| Formula | Space group | System | experiment | Functional | Work function [eV] |
|---|---|---|---|---|---|
| La5Ge4 (lanthanum germanide) | No. 62 | (001) face | - | r²SCAN | 2.42 |
| Sc3GeN2(10-12) surface | No. 194 | - | - | r2SCAN+rVV10 | 3.22 |
| intermetallic PrNi2Bi2(110) surface | No. 129 | ISPIN = 1 | - | r²SCAN | 3.74 |
| Fe5Pd7 | C2/m | (20-1) surface | - | r²SCAN | 4.62 |
| YNiGa2 | Cmcm | (112) surface, no spin | - | r²SCAN | 3.91 |
| intermetallic SrAgIn4(112) surface | No. 63 | - | - | r2SCAN+rVV10 | 3.89 |
| intermetallic Nb6Zn7(01-18) surface | No. 166 | - | - | r²SCAN | 4.27 |
| intermetallic Ir4Al13(11-1) surface | No. 12 | - | - | r²SCAN | 4.20 |
| intermetallic BaPd3Sn(011) surface | No. 74 | - | - | r²SCAN | 3.67 |
| SmMn6Sn6 | P6/mmm | (10-11) surface | - | RPBE | 4.22 |
| CaLa4N4 (calcium lanthanum nitride) | No. 87 | (310) face | - | GGA-PBEsol | 2.32 |
| NaZnGe (sodium zinc germanide) | No. 14 | (10-2) face | - | r²SCAN | 2.88 |
| intermetallic Zr3Ti2Ga3(11-22) surface | No. 193 | - | - | r²SCAN | 3.79 |
| AgSn2P (silver tin phosphide) | No. 166 | (10-17) face | - | r²SCAN | 4.15 |
| TaV3C2 (tantalum vanadium carbide) | No. 74 | (010) face | - | r²SCAN | 3.48 |
| intermetallic ZrGa(101) surface | No. 63 | - | - | r²SCAN | 4.44 |
| mu-Ta6Ni7(10-14) surface | - | - | - | r²SCAN | 4.11 |
| rocksalt YbO(311) surface | - | - | - | r2SCAN+rVV10 | 3.02 |
| intermetallic Zr3Bi(001) surface | No. 82 | - | - | r²SCAN | 3.52 |
| Nb | Im-3m | (321) surface | Nb (Im-3m): work function 4 eV (W0 in W = W0 + alpha T, extrapolated to 0 K, thermionic emission) | r2SCAN+rVV10 | 4.18 |
| Y6InSi2 | Immm | (100) surface | - | r²SCAN | 3.15 |
| Ba3SnN | P63/mmc | (21-30) surface | - | r²SCAN | 2.33 |
| intermetallic Fe4CoGa2(01-18) surface | No. 166 | - | - | r²SCAN | 4.23 |
| intermetallic Cr2Ir(100) surface | No. 227 | ISPIN = 1 | - | r²SCAN | 4.00 |
| ZrNi3Ge2 (zirconium nickel germanide) | No. 12 | (11-3) face, ISPIN = 1 | - | r2SCAN+rVV10 | 4.66 |
| PbInO2 | R-3m | (01-18) surface | - | LDA | 3.93 |
| intermetallic Co5Al6(001) surface | No. 71 | - | - | r²SCAN | 4.64 |
| ScHf2Sb (scandium hafnium antimonide) | No. 82 | (100) face | - | r²SCAN | 3.38 |
| MAB phase Mn2AlB2(010) surface | - | - | - | r²SCAN | 3.99 |
| intermetallic Zr5CuPb3(0001) surface | No. 193 | - | - | r2SCAN+rVV10 | 3.53 |
| intermetallic Ti4Pb(121) surface | No. 87 | - | - | r²SCAN | 4.21 |
| MnCoGe | Pnma | (101) surface | - | r²SCAN | 4.36 |